| crystal | space group | functional | remark | result |
|---|---|---|---|---|
| GaAlTeS | P3m1 | r²SCAN+D3(BJ) | doubtful | conduction-band effective mass 0.51 m0 |
| YZnGa2 | P4/mmm | SevenNet-0 (machine-learned potential) | - | Hill-averaged shear modulus GH 26.03 GPa; aggregate Young's modulus Y (VRH) 68.55 GPa; c11 84.15 GPa; c12 53.31 GPa; c13 48.85 GPa; c33 90.84 GPa |